First-principles data

1. Ag2P2S7 (space group C2/m, No. 12): MACE-MPA-0 (machine-learned potential) lowest optical phonon at the zone centre (negative if imaginary) -177.4 cm⁻¹